LDA on r²SCAN+rVV10 geometries run on a shorted capacitor of wurtzite Ga0.67Sc0.33N (0001) between N-ended HfN(111) electrodes, 8 cation planes thick, ordered alloy with zigzag chains of the rarer cation, rock-salt HfN strained to fit the film, abrupt single-domain model (remark: the same calculation in HSE06 missed its lab check; an electrode reconstructed) finished: electron injection barrier at the electrode from which the polarization points away = 2.58 eV, n-type SBH (polarization into the interface) = 1.16 eV, Schottky barrier for holes ΦBp (P away from the contact) = 0.44 eV, hole barrier height for polarization directed toward the interface = 1.85 eV
PBEsol at r²SCAN's lattice run on CuAu-I ordered InGaAs2, H_i-Sn_In complex, In and Ga in alternate (001) planes (the real alloy is mostly random), charge 0, Cs symmetry finished: H–Sn bond length at the defect (64-site supercell, single k-point) = 1.836 angstrom
HSE06 (partly with r²SCAN force constants) + T-matrix and Boltzmann transport run on wurtzite ZnO, Mn_Zn defect, neutral, 5 unpaired electrons, 1e20 defects/cm³ (remark: the same calculation in r2SCAN missed its lab check; leaves out scattering by the defect's spin or reorientation; the longest shear waves are probably too slow) finished: average inverse relaxation time for phonon-defect scattering at 0.5 THz (mass term only) = 0.00028 ns⁻¹, average inverse relaxation time for phonon-defect scattering at 1 THz (mass term only) = 0.0042 ns⁻¹
r²SCAN+rVV10 run on non-crystalline GeSe, reaction Ge-Se + H2O → Ge-OH + H-Se of one molecule with one Ge-Se bond, at one 2.52 Å bond picked for a low transition state, with the attacked Ge bonded to 3 Se, and the leaving Se to 2 Ge at an angle of 89° to the bond, in the product (remark: a learned potential made the glass; the attacked bond doesn't fully break) finished: Bader atomic charge Q of the attacked germanium centre = 0.98 e, net Bader charge on the departing Se = -0.16 e, Bader charge on the O atom of the molecule = -1.27 e, Bader charge of the transferred hydrogen = -0.03 e